Computed values

| Formula | Method | Remark | 0 K thermochemical threshold energy [eV] |
|---|---|---|---|
| polar dissociation of an isolated TiF4(NH3) molecule to TiF4⁻ and NH3⁺ by electron impact | PBE0-D3(BJ)//ωB97X-D3(BJ) | not checked against measurements | 9.18 |
| gas-phase dissociative ionization e⁻ + BH2(SMe) → BH2 + SMe⁺ + 2 e⁻ | r²SCAN-D4//ωB97X-D3(BJ) | not checked against measurements | 13.70 |